MoSiC2 (P3m1), +1% (10-10) biaxial strain
functional: WC
remark: doubtful: the average over energy may be far from the value at the Fermi level itself, and can even change the other way
density of states within about 0.2 eV of the Fermi level: 0.316 states/eV per atom

InGaAl2P4 (Cm), -3% biaxial strain in the (001) plane
functional: GGA-PBEsol
longest distance from Ga to its first shell of neighbours: 2.378 Å
strain normal to the (001) plane: 2.611 %

Sn2ReS3Se3 (P3m1)
functional: DFT-LDA
computed band gap: 0.00 eV

tin nitride (Sn3N4) (I-43d)
functional: GGA-PBE
remark: doubtful
hole mass (harmonic mean over directions): 5.547 m_e